{"formula": "monoclinic HfO2", "case": "molybdenum in an interstitial position (Mo_i), charge -1, spin 1/2, about C1 symmetry, nucleus: Hf with 7 O at 2.04 to 2.25 Å, 5.28 Å from the atom with the most spin", "xc": "HSE", "remark": "hardly checked against measurements for such a metal; the isotropic part lacks core polarization", "A_iso(¹⁷⁷Hf) [MHz]": 6.00, "¹⁷⁷Hf anisotropic hyperfine parameter b (A∥ = a + 2b) [MHz]": 0.64}
{"formula": "HfZrO4", "sg": "Pc", "case": "C on O's site next to a vacancy of O, polar orthorhombic phase, Hf and Zr in alternate (001) planes, charge -1, spin 1/2, on the O site with 1 Hf and 2 Zr at a mean 2.11 Å and the O site with 2 Hf and 2 Zr at a mean 2.19 Å, about C1 symmetry, nucleus: Hf with 6 O at 2.09 to 2.29 Å and 1 C at 2.15 Å, 6.14 Å from the atom with the most spin", "xc": "DD-PBE0 on HSE06 geometries", "remark": "this charge is never the stable one; the isotropic part lacks core polarization", "A_iso(¹⁷⁷Hf) [MHz]": 41.1, "¹⁷⁷Hf anisotropic hyperfine parameter b (A∥ = a + 2b) [MHz]": 1.47}